| formula | symmetry | system | method | result |
|---|---|---|---|---|
| RhPt2Zn4 | I4/mmm | - | DFT (PBEsol) | elastic stiffness constant C44 90.28 GPa; Voigt-Reuss-Hill Poisson ratio ν_VRH 0.339; longitudinal wave velocity of the polycrystalline aggregate 4.520 km/s; transverse sound velocity vt of the polycrystalline aggregate 2.231 km/s; θD from elastic constants 302.1 K |
| ordered Mg0.25Zn0.75O | R-3m | at 4 GPa | DFT (PBEsol) | V/N 9.4 Å3/atom |